DFT results

According to r²SCAN, Ni6BP2 (P-6) has a formation energy per atom of -0.42 eV atom⁻¹.

At the r²SCAN level, Zr₂Ti₃N₆ (C2/m) shows a calculated density of 5.55 g/cm3, an E_coh of 6.71 eV atom⁻¹ and a density of states at the Fermi level of 0.212 per eV per atom.